Calculations on a top Sc atom (originally bonded to 6 F) carrying 1 I (the surface has 1 F fewer) on ScF3(100) surface at a six-coordinate site (1.62 nm² slab cell) with r2SCAN+rVV10 yield a Bader charge of the Sc atom of 2.22 e, an outward displacement of the Sc atom of -0.34 Å, a length of the Sc atom's shortest bond to the surface of 2.01 Å and a number of the Sc atom's remaining bonds to the surface of 5.
With r2SCAN, we obtain for an O atom (bonded to 1 In, 1 Ga and 1 Zn; 2.97 Å from the defect) at an O vacancy holding one H (charge +1; as H on metal; the missing O was bonded to 1 Ga and 3 Zn; nearest metals Zn at 1.7 Å, Zn at 1.9 Å, Zn at 2.1 Å, Ga at 2.7 Å and In at 3.5 Å) in amorphous In-Ga-Zn oxide (In:Ga:Zn = 1:2:1) (remark: not checked against measurements; a learned potential made the glass; without the cell's charged background, about 0.2 eV higher per unit of positive charge; with the core hole its sign may differ) an initial-state O 1s binding-energy shift (relative to its element's mean in the defect-free film) of 0.20 eV and an initial-state O 1s binding-energy shift (relative to the same atom without the defect) of 0.07 eV.
With HSE06, we obtain for a substitutional Nb impurity at the Si site (NbSi) in alpha-Si3N4 (at the 6c position, 4 × N at ⟨d⟩ = 1.74 Å) (remark: this method missed its lab check on levels) a zero phonon line (electron capture at charge +1) of 3.27 eV, a relaxation energy (electron capture at charge +1) of 0.69 eV, a mean phonon energy (electron capture at charge +1) of 114 meV, a lower bound on the Huang Rhys factor (electron capture at charge +1) of 6.0, a classical barrier to nonradiative capture (electron capture at charge +1) of 2.41 eV and an emission peak if radiative (electron capture at charge +1) of 2.58 eV.
With r2SCAN, we obtain for interfacial Mn in the Rh(111)/Si3N4(0001) coincidence interface (beta polymorph of Si3N4) (solute on an Rh site, 1.1 Å from the interface, 1.56 nm²/solute, 25:3 matched surface cells, rotated 30°, Si3N4 strained by 2%/2%) (remark: not checked against measurements; an idealized interface, with no sites tried inside the Si3N4) a segregation energy from a substitutional site in bulk Rh (negative if bound) of -0.32 eV.
Calculations on the As–vacancy complex (AsGa–VGa) in cubic GaAs (charge -1, atom: Ga with 4 As at 2.42 to 2.48 Å, 3.9 Å from the defect) with r2SCAN ΔSCF (remark: such values missed their lab check, which had only other elements; one k-point can split like atoms by about 0.3 eV) yield a core-level Ga 2p binding-energy shift (relative to the perfect crystal) of -0.50 eV, an initial-state part of the Ga 2p shift (relative to the perfect crystal) of -0.49 eV and a final-state (screening) part of the Ga 2p shift (relative to the perfect crystal) of -0.01 eV.
Calculations on an O vacancy occupied by a single H atom in amorphous In-Ga-Zn-O (In:Ga:Zn = 2:3:1) (charge state -1, H bonded to Zn (1.69 Å) and In (1.91 Å), closest O 2.51 Å away from H) with r2SCAN (remark: a learned potential made the glass; this method's wavenumbers just missed their lab check) yield a highest harmonic wavenumber of H of 1450 cm-1 and a Bader charge of H of -0.43 e.
Calculations on an isolated pair of neutral Ne and La atoms (lowest electronic state found) with scalar-relativistic r2SCAN yield a highest occupied orbital energy (1.8 Å apart) of -3.10 eV, a highest occupied orbital energy (2 Å apart) of -2.69 eV, a highest occupied orbital energy (2.2 Å apart) of -2.87 eV, a highest occupied orbital energy (2.4 Å apart) of -3.01 eV, a highest occupied orbital energy (2.6 Å apart) of -3.12 eV and a highest occupied orbital energy (2.8 Å apart) of -2.79 eV.
Calculations on Sc-substituted wurtzite AlN (27.1% cation-site substitution) ((0001) thin film under -1% biaxial strain, one quasirandom Al35Sc13N48 supercell) with r2SCAN+rVV10 (remark: not checked against measurements) yield a static permittivity perpendicular to c (at fixed strain) of 9.02 and a static permittivity along c (at fixed strain) of 11.49.
With ωB97M-V//PBE0-D3(BJ), we obtain for the gas-phase reaction Zn(N(CH3)2)(C2H5) → Zn(C2H5) + N(CH3)2 (remark: not checked against measurements) a reaction enthalpy at 298 K of 282.9 kJ/mol.
With r2SCAN, we obtain for one F atom replacing one O atom in amorphous In-Zn oxide (In:Zn atomic ratio 1:1) (charge -1, as a fluoride ion, with two electrons trapped near it, with F bonded to Zn at 2.05 Å, Zn at 2.08 Å, In at 2.11 Å) (remark: a learned potential made the glass; in a larger cell the conduction band may take its electrons) a highest harmonic wavenumber of the defect's atoms, with the host held of 391 cm-1 and a Bader charge of that F of -0.79 e.
With PBE0-D3(BJ)/SMD//B3LYP-D4, we obtain for the aqueous cleavage of the W-O bond of WO2(OH)-OWO2OH (a cluster model of WO3) by water (3 further explicit waters, in pure water, hydrolysis) (remark: this method missed its lab check; the metal has fewer neighbors than in many solids, so may react far more easily than its film; the metal may hold too few waters; ωB97M-V's barriers on metals are below measured ones; forms with a further bridge, which can be much lower, were left out) a Gibbs energy barrier at 25 °C (largest rise from the reactants or any minimum reached first) of 34.5 kJ/mol and a log10 of the Eyring rate per bond in s⁻¹ (25 °C, in pure water) of 6.8.
Calculations on a substitutional Al impurity at the La site (AlLa) in A-La2O3 (charge +1, spin 1/2, about Cs symmetry, nucleus: O with 5 La at 2.67 to 2.80 Å and 4 O at 2.96 to 3.01 Å, with the most spin) with HSE06 yield an isotropic ¹⁷O hyperfine coupling a of -41.5 MHz, an axial ¹⁷O hyperfine coupling b (A∥ = a + 2b) of -126 MHz, a quadrupole coupling eQVzz/h of ¹⁷O of -15.7 MHz, a field-gradient asymmetry η of 0.00, a net spin on the atom (in its Voronoi cell) of 0.882 electrons and a net s spin on the atom (in its PAW sphere) of 0.012 electrons.
Calculations on bcc Mo(110) roughened by 0.5 monolayer of its own atoms on random lattice sites and then with 3.6 Cl atoms per nm², deposited at random and annealed (mean of 2 samples, 112 Å² surface cell) with r2SCAN yield a mean Mo-Cl bond length between added atoms and the substrate of 2.50 Å.
Calculations on the decomposition of surface-bound Al(CH3)3 to surface-bound Al(CH3)2 and CH3 on aluminum-terminated Al3Ta(110) with harmonic transition-state theory on RPBE//rev-vdW-DF2 (remark: the saddle is mainly another motion than the bond's breaking) yield a log10 of the forward rate constant in s⁻¹ (200 °C) of 9.8, a log10 of the forward rate constant in s⁻¹ (300 °C) of 10.3, a log10 of the forward rate constant in s⁻¹ (400 °C) of 10.7, a log10 of the backward rate constant in s⁻¹ (300 °C, per site at unit coverages) of 8.8 and a log10 of the reaction probability per collision from the gas (300 °C) of -6.2.
With r2SCAN+rVV10//rev-vdW-DF2, we obtain for cubic RhAl(210) (Pm-3m) (outer planes as cut: Al/Rh/Al/Rh at depths of 0.0/0.7/1.3/2.0 Å) (remark: not checked against measurements) a work function of 4.2 eV.
With HSE06, we obtain for hexagonal ScNiSn (P-62m) (r2SCAN lattice parameters and atomic positions) a product ρλ of resistivity and mean free path (constant mean free path, along a) of 183 ×10⁻¹⁶ Ω m², a product ρλ of resistivity and mean free path (constant mean free path, along c) of 10.1 ×10⁻¹⁶ Ω m² and a product ρλ of resistivity and mean free path (constant mean free path, from the conductivity's mean over directions) of 27.2 ×10⁻¹⁶ Ω m².
Calculations on the gas-phase oxygen transfer Ru(C2H5)Cp(CO) + N2O → RuO(C2H5)Cp(CO) + N2 with r2SCAN-D4//ωB97X-D3(BJ) (remark: the same calculation in ωB97M-V missed its lab check on activation energies) yield an activation enthalpy at 298 K (from separated reactants, singlet path) of 86.4 kJ/mol.
Calculations on interstitial Co in α-Al2O3 (R-3c) (net spin 1 μB at charge 0 and 0 μB at charge -1) with HISS (remark: one charge is never the lowest (negative U); a lower electronic state was found; such values missed their lab check) yield a vertical photoionization energy (electron release from charge -1) of 3.26 eV and a vertical emission energy if radiative (hole capture at charge -1) of 6.19 eV.
Calculations on the recoil ejection of S from the surface of monolayer of MoS2, with one top S in 16 missing (S knocked outward at 0° to the surface normal, no atom higher, 3 S-Mo bonds to the substrate, 1.40 nm² supercell at 0 K) with r2SCAN molecular dynamics (remark: not checked against measurements; from the kinematics of one elastic head-on hit from behind, so not a sputtering threshold) yield a minimum He ion energy to give the threshold recoil of 16.3 eV, a minimum Ne ion energy to give the threshold recoil of 6.78 eV, a minimum Ar ion energy to give the threshold recoil of 6.51 eV, a minimum Kr ion energy to give the threshold recoil of 8.03 eV, a minimum Xe ion energy to give the threshold recoil of 10.2 eV and a minimum electron energy to give the threshold recoil of 86.6 keV.
Calculations on Ga-substituted wurtzite Al0.75Sc0.25N (33.3% cation-site substitution) (no applied stress, one quasirandom Al20Ga16Sc12N48 supercell, single-domain homogeneous reversal by way of the h-BN-type structure) with r2SCAN+rVV10 yield a spontaneous polarization (half the charge switched along c) of 120.3 μC/cm², a mean travel of the anions relative to the cations of 1.158 Å and an effective charge of an anion over its travel of -3.00 e.
Calculations on V_O near the nitrided SiO2/polar-face 4H-SiC interface (depth 0.9 Å in a-SiO2 from interface 1, Si-face 4H-SiC(0001)/nitrided SiO2, site bound to 2 Si) with HSE06 (remark: one site in one model; this method missed its lab check) yield a transition level above valence band of 4H-SiC (+2/0) of 0.25 eV, a transition level below conduction band of 4H-SiC (+2/0) of 2.89 eV, a transition level above valence band of amorphous SiO2 (+2/0) of 2.80 eV and a transition level below conduction band of amorphous SiO2 (+2/0) of 4.67 eV.
With RPBE//r2SCAN+rVV10, we obtain for the etch step (*O)3ZrF + HF(g) → (*O)2ZrF2···*OH (HF adding across the Zr-O back bond; Zr in place of the reacting Si atom) on hydroxylated α-cristobalite SiO2(101) (4.9 OH/nm², single silanols) (A_cell = 1.63 nm²) (remark: r2SCAN+rVV10 missed its lab check on barriers; a lower adsorbed state, with the proton already passed, may exist; a lower path may exist) an activation barrier (from the adsorbed state) of 0.32 eV.
With RPBE//r2SCAN+rVV10, we obtain for the reaction Si2H5* → SiH* + SiH4(g) (elimination from an adsorbed fragment; the group's SiH3 leaves with one of its own H atoms) at the two atoms of one dimer (Ge-Si2H5 and Ge-H) on otherwise H-passivated Ge(001)-2×1 surface (in-plane supercell area 2.56 nm²) (remark: not checked against measurements) an activation barrier (from the start of the path) of 1.75 eV, a reverse barrier (from the adsorbed products) of -0.02 eV and an overall barrier (largest rise from any state to a later one, desorption included) of 1.91 eV.
With HSE06 + Boltzmann transport with a constant relaxation time, we obtain for tetragonal LaMgSi2 (I41/amd) (r2SCAN lattice parameters and atomic positions) (remark: the same calculation in r2SCAN missed its lab check on Hall coefficients for a constant mean free path; so anisotropic that a polycrystal's value can lie far from the mean) an ordinary weak-field Hall coefficient at 295 K (negative if electron-like) (field along a) of -4.11 ×10⁻¹⁰ m³/C, an ordinary weak-field Hall coefficient at 295 K (negative if electron-like) (field along c) of -5.13 ×10⁻¹⁰ m³/C and an ordinary weak-field Hall coefficient at 295 K (negative if electron-like) (averaged over directions) of -4.45 ×10⁻¹⁰ m³/C.